Crystal; System; Functional; Remark; Intrinsic activation energy of the surface step, from the adsorbed reactant [eV]
loss of one F atom from adsorbed RuOF to the Ru(0001) surface, leaving RuO* and F*, at a boron precoverage of 23.6 atoms per nm²; 1.02 nm² surface supercell; RPBE//rev-vdW-DF2; "a pose with a barely broken bond is lower; an adsorbed state may be short-lived; the layer has a lower arrangement that the search missed; the surface itself rearranges; the search may have missed a lower arrangement of the layer; only an estimate, as no saddle converged"; 0.06
reaction MoH(EtCp)* → MoH* + (EtCp)* on Mo(110); -; optB88-vdW//rev-vdW-DF2; "the same calculation in rev-vdW-DF2 missed its lab check; the saddle has no imaginary mode on a rigid slab"; 0.42